Simulation summary

Sn2Si4C3Ge3 (Pmm2, no. 25); r²SCAN; longest distance from Sn to its first shell of neighbours: 2.255 Å
PtWSe2Te2 (P-3m1, no. 164); vdW-DF-cx (remark: doubtful: it includes the strain energy of another functional's geometry); energy of formation: -0.10 eV per atom
ZnTiLa2As2O2 (P-4m2, no. 115); HSE06 (remark: without LO-TO splitting); top optical phonon: 434 cm⁻¹
rhombohedral CdUO4; r²SCAN; static permittivity: 21.6
Hg2Cd4S3Se3 (P3m1), at 3 GPa; PBEsol; volume: 25.4 Å³ per atom
Ag4Cu4Ir (I4/mmm, no. 139); r2SCAN+rVV10 (remark: doubtful: it includes the strain energy of another functional's geometry); energy of formation: 0.23 eV per atom
Cu2BeGeS4 (Fmm2, no. 42); SevenNet-0 (machine-learned potential); energy relative to the I-4 order: 11.20 meV/atom
GaNi4Ca4 (C2/m, no. 12); optB88-vdW; calculated band gap: 0.00 eV
Cu4PtSr (P-6m2, no. 187); PET-OMat-S (machine-learned potential); energy of formation: -0.26 eV per atom
HfScN (P-6m2, no. 187), at 10 GPa; PBEsol; volume: 14.1 Å³ per atom
Mn3MoO6 (R-3); r2SCAN+rVV10; net moment: 1.50 μB per atom
Hg4P6N12O (I-43m, no. 217); BEEF-vdW; mean electron mass: 0.77 electron masses
Al2NAs (Pmma, no. 51), keeping the Al2NP lattice; HSE06+D3; calculated band gap: 0.76 eV
Rh3TiB (Pm-3m, no. 221); PET-MAD-S 1.6 (machine-learned potential); bulk modulus: 218 GPa
Ti3MnPd4 (P4/mmm); PET-OMat-S (machine-learned potential); bulk modulus: 156 GPa
Zn7W (Fm-3m, no. 225); LDA; calculated band gap: 0.00 eV
D022 InPd3; r2SCAN+SOC; density of states within about 0.2 eV of the Fermi level: 0.381 states/eV per atom; mean Fermi velocity: 6.831 10⁵ m/s
PtSn2Te6 (P-3m1, no. 164); BEEF-vdW; energy of formation: -0.19 eV per atom
GaAl3N2P2 (P3m1), -1.5% biaxial strain in the (11-20) plane; OFR2; energy relative to the unstrained cell: 5.317 meV/atom; mean in-plane stress, positive in tension: -3.576 GPa
Na2CsPO4 (I-42m, no. 121), keeping the CsNa2VO4 lattice; DD-RSH-CAM; calculated band gap: 8.08 eV
W2MoBaSe3 (P21/m, no. 11); SevenNet-0 (machine-learned potential); volume: 23.4 Å³ per atom
NbV4Rh (F-43m), -1.5% uniaxial strain along [001]; r²SCAN; density of states within about 0.2 eV of the Fermi level: 1.213 states/eV per atom; energy relative to the unstrained cell: 1.745 meV/atom; uniaxial stress, positive in tension: -2.629 GPa
In2CoGeO6 (R3, no. 146); CHGNet 0.3.0 (machine-learned potential); shear modulus (Hill average): 32.27 GPa; Young's modulus (Hill average): 86.00 GPa; elastic constant C11: 194.2 GPa; elastic constant C12: 107.3 GPa; elastic constant C13: 45.10 GPa; elastic constant C33: 85.99 GPa
InLaCa2S4 (P2/m, no. 10), (001) plane strained biaxially by +2.4%, remaining dimensions unchanged; r2SCAN0; calculated band gap: 1.49 eV
Chevrel-phase Mo3Te4, under biaxial strain of +0.8% in the (11-20) plane; PET-MAD-S 1.6 (machine-learned potential); energy relative to the unstrained cell: 0.544 meV/atom; mean in-plane stress, positive in tension: 0.415 GPa
Sn4PtNiFe2Nb4 (I-4, no. 82); PBEsol; bulk modulus: 170 GPa
Ge2SiN4 (I-42d, no. 122), +1% uniaxial deformation along [001]; evGW0@PBEsol; calculated band gap: 4.52 eV
MoS2 (molybdenum disulfide) (R-3m, no. 166); PBEsol+DMFT; calculated band gap: 0.00 eV
LaMnSbO6 (P312), -1% biaxial strain in the (0001) plane; PET-OMat-S (machine-learned potential); energy relative to the unstrained cell: 2.255 meV/atom; mean in-plane stress, positive in tension: -2.691 GPa
rutile niobium dioxide (P42/mnm, no. 136); PBEsol; transverse speed of sound in a polycrystal: 4.105 km/s; elastic Debye temperature: 604.2 K [lab value: NbO2 (low-temperature phase (distorted rutile), I41/a): Debye temperature = 596 K (from elastic constants); NbO2 (tetragonal, I41/a): transverse speed of sound = 4.041 km/s (296 K, Hill average from single-crystal constants, ultrasonic pulse)]
NaNbWO6 (P-421m); GW (G0W0 from r2SCAN); onset of strong absorption (10 per μm): 4.617 eV; reflectance at 589 nm: 14.45 %; refractive index at 589 nm: 2.226; extinction coefficient at 589 nm: 0.000; refractive index at 193 nm: 2.235; extinction coefficient at 193 nm: 1.645
TaSe5 (Cmcm, no. 63), at 1.5 GPa; r2SCAN+D3(BJ); longest distance from Se to its first shell of neighbours: 2.633 Å; change in volume: -4.508 %